First-principles data

Task: estimate the PBEsol result for VCs₂F₄ in I4/mmm.
Answer: formation energy per atom -2.63 eV per atom

Q: What does r²SCAN+U give for FePO₄ (iron phosphate) in Cc?
A: The formation energy per atom is -2.17 eV per atom.
In the lab, FePO4 (heterosite, Pnma) shows a formation enthalpy of -299.6 kcal/mol.

Task: estimate the r2SCAN result for ordered Mg₀.₅Cd₀.₅Pd in P4/mmm (spin polarisation off).
Answer: formation energy per atom -0.59 eV per atom

Q: What does r²SCAN+U give for PdFeF₄ in Cmmm?
A: The formation energy per atom is -1.97 eV per atom.